Computed values

Al2 Cd1 Te4 (space group P4̄2m) by PBEsol (remark: without LO-TO splitting) => highest phonon wavenumber at q = 0 (without LO–TO splitting) 345 cm⁻¹
Au1 Br6 Zr1 (space group P1̄) by MS-B86bl => theoretical bandgap energy 0.00 eV
Au1 Ba1 La1 Te3 (space group P2₁/m) by PET-OMAD-S (machine-learned potential) (remark: without LO-TO splitting) => highest phonon wavenumber at q = 0 (without LO–TO splitting) 148 cm⁻¹
Be1 Cd1 S1 Se1 (space group P3m1) by r2SCAN => hole effective mass (harmonic mean over directions) 0.447 mₑ
Ge1 Hf2 O8 Sn1 (space group C222) by G0W0+BSE => refractive index n at 589 nm with electron-hole interaction 2.052
Cd1 F6 Tl2 Zn1 (space group P4/mmm), -1.2% biaxial strain in the (001) plane by DD-RSH-CAM+SOC => theoretical smallest direct gap 6.531 eV
In1 S2 Sc1 (space group R3m) by r2SCAN => V/N 22.8 A^3/atom
Al1 N5 Sc2 Y2 (space group R3m) by CAM-B3LYP+SOC (remark: without LO-TO splitting) => highest phonon wavenumber at q = 0 (without LO–TO splitting) 714 cm⁻¹
As1 Ca1 Mg2 N1 (space group P4/mmm) by PET-OMAD-S (machine-learned potential) => elastic stiffness constant C44 55.18 GPa, VRH Poisson's ratio 0.195, vL (polycrystal) 6.889 km/s, transverse acoustic velocity vT in polycrystalline form 4.241 km/s, θD from elastic constants 542.9 K
R-diniobium pentoxide (space group C2/m), -1% uniaxial strain along [010] by PBEsol => theoretical smallest direct gap 2.879 eV [observed: unstrained Nb2O5 (orthorhombic, Pbam): band gap = 3.5 eV]
Ca1 Cu1 Ga2 Pd1 (space group I4̄m2) by r2SCAN => a-axis length 4.314 Å, unit-cell edge length c 9.891 Å, crystal density 6.306 g/cm^3, mean nearest-neighbour distance 2.631 Å
Lu3MoO6 (space group R-3), on the lattice of Y3MoO6 by r2SCAN => highest spin magnetic moment among all atomic sites 2.483 μB
RbAgAlF6 (space group C2) by r2SCAN => density of states within about 0.2 eV of the Fermi energy 0.626 states/eV per atom
Al1 B3 N4 (space group Cm) by r2SCAN => theoretical bandgap energy 2.03 eV
Cu2 Hf1 Rb2 S4 (space group C222), -1.5% uniaxial strain along [001] by PET-MAD-S 1.6 (machine-learned potential) => softest optical mode frequency at q = 0 (negative if unstable) 49.98 cm⁻¹
Ir1 V4 (space group C2/m) by PBEsol => θD from elastic constants 452.3 K